With HSE12s, we obtain for SmLa<sub>2</sub>O<sub>4</sub>Cl (No. 123) a magnetization M of 0.62 Bohr magnetons per atom.

Calculations on MnCoPd<sub>2</sub> (No. 12) (lattice fixed to that of MnCoNi<sub>2</sub>) with r2SCAN yield a magnetization M of 1.47 Bohr magnetons per atom.

With HSE06, we obtain for Mn<sub>7</sub>PdN<sub>2</sub> (No. 123) (remark: not the ground state; doubtful) a magnetization M of 1.26 Bohr magnetons per atom.

Calculations on IrCr2SbO8 (Cmmm) (+1.5% uniaxial strain along [001]) with HSE06 (remark: doubtful) yield a magnetization M of 0.33 Bohr magnetons per atom.